According to RPBE ΔSCF on r²SCAN+rVV10 geometries, a C atom (bonded to 3 H and N; one of 8 alike) of intact adsorbed Ti(NMe2)4 on adsorbate-free Mo (110) facet (coverage 0.89 per nm²) (remark: not checked against measurements; the hole is probably overscreened in this small cell; a charge-transfer final state, so the main line may lie higher) has a core-level C 1s binding-energy shift (relative to C bonded to 3 H and N in gaseous Ti(NMe2)4, a mean over 8 such atoms, after adding the adsorbate-free surface's work function) of -0.12 eV. At the r²SCAN level, the W_Ru + O_i defect complex in hexagonal Ru (No. 194) (96-site supercell, 3.14 Å apart, sharing 2 host neighbours, O beside 4 Ru) shows a shortest oxygen-ruthenium distance of 1.88 Å.